Computed values

Calculations on the reaction Ru(Me-amd)2(CO)2* → Ru(Me-amd)(CO)2* + Me-amd* on Ru(0001) precovered with 4.4 C2H5 per nm² (1.59 nm² cell, Me-amd: N,N'-dimethylacetamidinate) with optB88-vdW//rev-vdW-DF2 (remark: the same calculation in rev-vdW-DF2 missed its lab check on clean surfaces' barriers; the layer rearranges into a higher form than its reference, and a lower one may exist; the search may have missed a lower arrangement of the layer; the clean surface was searched harder than the layer; DFT didn't follow the whole path; it binds differently on the clean surface) yield a change in transition-state energy from the clean surface, with both energies relative to the gas of 2.53 eV.
With rev-vdW-DF2, we obtain for the reaction cyclo[C(CH)CHCHCHCH]* → cyclo[CCHCHCHCH]* + CH* on Si-terminated HfSi(210) (axes b < c < a) (remark: not checked against measurements) a ΔE_rxn (species adsorbed separately) of -0.29 eV.
With transition-state theory on ωB97M-V//r²SCAN+rVV10, we obtain for the reaction Ga(CH3)2* + H* → GaCH3* + CH4(g) (elimination from an adsorbed fragment; the group's CH3 leaves with the other site's H) at two bonded surface atoms (Ge-Ga(CH3)2 and Ge-H) on otherwise H-covered Ge(110) (1.36 nm² cell) (remark: not checked against measurements) a log₁₀ of the first-order rate constant for barrier crossing at 300 °C, in s⁻¹ of -5.5, a log₁₀ of the first-order rate constant for barrier crossing at 400 °C, in s⁻¹ of -2.8 and a log₁₀ of the first-order rate constant for barrier crossing at 500 °C, in s⁻¹ of -0.7.
Calculations on cleavage along the (10-11) plane of Bi (space group R-3m) (A7 structure, cut along a stepped path in a 9.06 Å by 9.80 Å in-plane supercell, 62° between the cell vectors) with DFT-r2SCAN (remark: not checked against measurements; may depend on the slab's thickness) yield an ideal work of separation to form two relaxed surfaces in the most favorable configuration found with r2SCAN of 0.895 J/m².